DFT results

B replacing Si near the interface of Si₄O₅N₂ on Si(001), site in the amorphous Si₄O₅N₂ film, 1.5 Å off interface 2, bonds to 1 nitrogen and 3 oxygen
functional: HSE06
remark: one site in one model
total spin moment in charge state -1: 0.00 Bohr magnetons
shortest bond length of the B atom, to O, charge state -1: 1.451 Å
intrinsic atomic orbital (IAO) partial charge of B in charge state -1: 0.59 e

H interstitial near where Al₂O₃ meets the (0001) face of Al₀.₂₅Ga₀.₇₅N, a-Al₂O₃ on N-face Al₀.₂₅Ga₀.₇₅N(000-1), interface 2, 4.6 Å into the a-Al₂O₃, 1 O neighbours for q = +1, 2 Al for q = -1
functional: HSE06
remark: one site in one model
total spin moment in charge state 0: 1 Bohr magnetons
intrinsic atomic orbital (IAO) partial charge of H in charge state 0: 0.07 e
largest Hirshfeld-projected spin on any one atom, an H atom, charge state 0: 0.48 Bohr magnetons

silicon vacancy near the interface between SiO₂ and Si₀.₇₅Ge₀.₂₅(110) strained to the Si lattice, Si₀.₇₅Ge₀.₂₅ side of interface 2, d = 8.5 Å, NN = 1 Ge + 3 Si
functional: HSE06
remark: one site in one model
total spin moment in charge state 0: 0.00 Bohr magnetons
shortest Si-Ge distance across the vacancy in charge state 0: 2.83 Å

oxygen interstitial near the heterointerface of an amorphous HfO₂ film on amorphous InGaZnO₄, 0.0 Å into a-HfO₂ from interface 1, q = +2: 2 O neighbours, q = -2: 1 Ga + 1 Hf + 1 Zn neighbours
functional: HSE06
remark: one site in one model; the defect moves or rebonds away from this site; its depth differs with its charge
total spin moment in charge state -2: 0.00 Bohr magnetons
shortest bond length of the O atom, to Ga, charge state -2: 1.836 Å
intrinsic atomic orbital (IAO) partial charge of O in charge state -2: -0.94 e

interstitial O near the interface of nitrided SiO2 on Si(110), 1.9 Å into the Si from interface 1, bonded to 2 Si at charge 0
functional: HSE06
remark: one site in one model
total spin moment in charge state 0: 0.00 Bohr magnetons
shortest bond length of the O atom, to Si, charge state 0: 1.607 Å
intrinsic atomic orbital (IAO) partial charge of O in charge state 0: -0.92 e

Ga on Si's site near the interface of SiO2 on the polar faces of Al0.25Ga0.75N, 2.0 Å into the amorphous SiO2 from interface 2, the N face, (000-1), of Al0.25Ga0.75N against SiO2, at a site bonded to 1 N + 3 O
functional: HSE06
remark: one site in one model; a broken-symmetry spin state
total spin moment in charge state +1: 0.00 Bohr magnetons
shortest bond length of the Ga atom, to O, charge state +1: 1.802 Å
intrinsic atomic orbital (IAO) partial charge of Ga in charge state +1: 1.22 e
largest Hirshfeld-projected spin on any one atom, an O atom, charge state +1: -0.76 Bohr magnetons

interstitial H near the SiO₂/4H-SiC interfaces on both polar faces (model 3), C-face (000-1) 4H-SiC/a-SiO₂ interface 2, 2.0 Å on the SiO₂ side, bonded to 1 C in the +1 state and to 1 C in the -1 state
functional: HSE06
remark: one site in one model; its depth differs with its charge
total spin moment in charge state +1: 0.00 Bohr magnetons
shortest bond length of the H atom, to C, charge state +1: 1.113 Å
intrinsic atomic orbital (IAO) partial charge of H in charge state +1: 0.25 e

O vacancy with added 2 H near the interface of HfO2/SiO2 on Si(001) (model 2), d = 0.0 Å into Si, interface 1: upper Si(001)/SiO₂
functional: HSE06
remark: one site in one model
total spin moment in charge state +1: 1 Bohr magnetons
largest Hirshfeld-projected spin on any one atom, an Si atom, charge state +1: 0.47 Bohr magnetons

an Al vacancy near the interface of pseudomorphic Al0.5Ga0.5N on GaN(0001), 1.6 Å into the Al0.5Ga0.5N from interface 1, the Ga face, (0001), of GaN against Al0.5Ga0.5N, at a site bonded to 4 N
functional: HSE06
remark: one site in one model; the defect moves or rebonds away from this site
total spin moment in charge state +3: 0.00 Bohr magnetons
shortest N-N distance across the vacancy in charge state +3: 1.26 Å

carbon interstitial (C_i) in the vicinity of the Al₂O₃–4H-SiC(0001) interface, 1.7 Å into the 4H-SiC from interface 2, the C face, (000-1), of 4H-SiC against Al2O3, bonded to 2 C at charge +2, bonded to 2 C + 1 Si at charge -2
functional: HSE06
remark: one site in one model; the defect moves or rebonds away from this site
total spin moment in charge state 0: 0.00 Bohr magnetons
nearest-neighbour distance of the C atom (C–C), q = 0: 1.464 Å
intrinsic atomic orbital (IAO) partial charge of C in charge state 0: -0.11 e

an O vacancy with added F near the interface of amorphous Al2O3 on monolayer WSe2, 1.7 Å into the amorphous Al2O3 from interface 1
functional: HSE06+D3(BJ)
remark: one site in one model
total spin moment in charge state 0: 1 Bohr magnetons
shortest bond length of the F atom, to Al, charge state 0: 1.757 Å
intrinsic atomic orbital (IAO) partial charge of F in charge state 0: -0.48 e
largest Hirshfeld-projected spin on any one atom, an W atom, charge state 0: 0.37 Bohr magnetons

Si monovacancy near the interface between Si₃N₄ and Si(001), 9.3 Å into the Si from interface 1, Si coordination 4
functional: HSE06
remark: one site in one model; the defect moves or rebonds away from this site; the carrier is trapped on other atoms nearby
total spin moment in charge state -2: 0.00 Bohr magnetons
shortest Si-Si distance across the vacancy in charge state -2: 2.48 Å